Computed values

Task: estimate the scalar-relativistic r²SCAN result for an isolated pair of neutral S and In atoms (lowest electronic state found, relative to the separate atoms) (remark: not checked against measurements; the basis may hold a barely bound electron too tightly).
Answer: interaction energy at a separation of 0.45 Å 1938.1 eV

Task: estimate the DFT-r2SCAN result for the Σ5 (001) twist grain boundary in rock-salt TiN.
Answer: minimum N-N distance 2.70 Å, shortest N-Ti contact 1.93 Å and minimum Ti-Ti distance 2.76 Å